Computed values

- Ga₂AlAsSb₂ [#119], -2% [110] uniaxial strain: DFT (PBEsol) (remark: without LO-TO splitting) highest zone-center phonon 279 cm-1
- CaIn₄BiSb [#8]: vdW-DF3-opt2 density of states within about 0.4 eV of the Fermi level 0.504 states/eV per atom, energy of mixing from CaIn4Bi2 and CaIn4Sb2 in the C2/m structure 2.578 meV/atom